Computed values

the reaction Ru(CO)* → Ru* + CO* on Al-terminated RuAl(100) by harmonic transition-state theory on optB88-vdW//rev-vdW-DF2 (remark: the same calculation in rev-vdW-DF2 missed its lab check on barriers) => log10 of the forward rate constant in s⁻¹ at 200 °C -8.1, log10 of the forward rate constant in s⁻¹ at 300 °C -4.6, log10 of the forward rate constant in s⁻¹ at 400 °C -2.2, lg(k_rev/s⁻¹) at 300 °C, site-normalised, unit coverages 6.9
the reaction Ru(CH2C(CH)CH2)* → Ru* + CH2C(CH)CH2* on Ru(10-15) by harmonic transition-state theory on RPBE//rev-vdW-DF2 (remark: the barrier may be too low, as DFT didn't follow the whole path) => log10 of the forward rate constant in s⁻¹ at 200 °C 7.1, log10 of the forward rate constant in s⁻¹ at 300 °C 8.2, log10 of the forward rate constant in s⁻¹ at 400 °C 8.9, lg(k_rev/s⁻¹) at 300 °C, site-normalised, unit coverages 6.2
the reaction BH3* → BH2* + H* on Mo(110) precovered with 10.7 O per nm², 1.12 nm² cell by harmonic transition-state theory on rev-vdW-DF2 (remark: this method missed its lab check on clean surfaces' barriers; the layer has a lower arrangement that the search missed; the barrier may be far too high, as the path may not begin at the reactant's lowest pose; the layer rearranges into a higher form than its reference, and a lower one may exist; the barrier may be too low, as DFT didn't follow the whole path) => log10 of the forward rate constant in s⁻¹ at 200 °C 5.5, log10 of the forward rate constant in s⁻¹ at 300 °C 6.8, log10 of the forward rate constant in s⁻¹ at 400 °C 7.7
reaction AlH2(Cp)* → AlH(Cp)* + H* on Al/Ni-terminated NiAl(110) by harmonic transition-state theory on rev-vdW-DF2 (remark: this method missed its lab check on barriers; no saddle, as the path falls straight to the products) => log10 of the forward rate constant in s⁻¹ at 200 °C 11.3, log10 of the forward rate constant in s⁻¹ at 300 °C 11.4, log10 of the forward rate constant in s⁻¹ at 400 °C 11.4, lg(k_rev/s⁻¹) at 300 °C, site-normalised, unit coverages 10.6, log10 of the reaction probability per incident gas molecule at 300 °C 0.0